First-principles data

Calculations on Y2VFeO2Se4 in #12 with AM05+U (remark: doubtful: it includes the strain energy of another functional's geometry) yield an enthalpy of mixing ΔH_mix from the C2/m end members YVOSe2 and YFeOSe2 of -3.622 meV atom⁻¹.